Simulation summary

With HSE06 ΔSCF on r²SCAN+rVV10 geometries, we obtain for a surface Hf atom (bonded to 6 O, and to N of the adsorbate; 1.8 Å below the adsorbate-free surface's top heavy atom) beside intact adsorbed trisilylamine on hydroxylated monoclinic HfO2(-111), with 2.3 terminal OH and 2.3 bridging OH per nm² (coverage 0.76 per nm²) (remark: its lab check passed, but had no case like this; less sure for a transition metal in a compound) a Hf 4f7/2 CLS relative to the substrate component of 0.02 eV.